DFT results

## Rb$_2$Pb(SeO$_4$)$_2$ in R$\bar{3}$m, no. 166
r²SCAN results
density-of-states mass of conduction electrons: 0.80 m_e
conduction band effective density of states N$_c$ at 300 K: 1.8e+19 cm⁻³
energy of the next conduction band above the lowest one: 0.69 eV
m$_h$: 3.1 m_e
hole DOS mass m$_{dh}$: 8.5 m_e
effective density of states in the valence band at 300 K: 6.2e+20 cm⁻³

## NaBiPaS$_4$ in Imma, no. 74
r²SCAN+rVV10 results
density-of-states mass of conduction electrons: 6.4 m_e
conduction band effective density of states N$_c$ at 300 K: 4.1e+20 cm⁻³
CB1–CB2 separation within the CBM spin channel: 0.00 eV
hole DOS mass m$_{dh}$: 25 m_e
effective density of states in the valence band at 300 K: 3.2e+21 cm⁻³
E(VB) − E(VB−1) in the spin channel of the valence-band maximum: 0.00 eV